First-principles data

Crystal & Case & Functional & Remark & Core-level Zr 3d5/2 binding energy (from the vacuum level of the adsorbate-free surface, calibrated to one measured line) [eV] \\
\hline
hydroxylated monoclinic ZrO2(-111) surface (4.5 bridging OH/nm²) & surface Zr atom (bonded to 6 O; 1.3 Å below the adsorbate-free surface's top heavy atom) beside intact adsorbed AlMe2Cl, coverage 0.75 per nm² & PBEsol ΔSCF on r2SCAN+rVV10 geometries & its lab check passed, but had no case like this; partly dissociated, with a bond stretched by over 18%; its calibration, in a metal, may not carry over; a bond of the surface opens; less sure for a transition metal in a compound & 186.18 \\